At the PET-OMAD-S (machine-learned potential) level, ordered PbGe0.5Sn0.5 (R-3m) shows a formation energy per atom of 0.20 eV atom⁻¹.